Computed values

Within TASK on r2SCAN geometries, the F-43m SiGe host with nitrogen incorporated at 3.12% of the silicon lattice positions (7.3×10²⁰ cm⁻³) (ordered alloy, periodic array of neutral dopants, at the undoped r2SCAN lattice, no spin-orbit coupling) (remark: not checked against measurements) is found to have a theoretical band gap of the undoped host of 1.106 eV. Within r2SCAN+rVV10, MoCl5 adsorbed on a full inhibitor layer of 3-hexyne (bound by hexyne + H* → C6H11*; 2.5 per nm²), less one molecule per cell, on amorphous HfO2 with 6.7 OH/nm² (1.19 nm² cell) (remark: not checked against measurements; one patch of a glass that a learned potential made) is found to have a molecular adsorption energy (negative if bound) of -1.77 eV.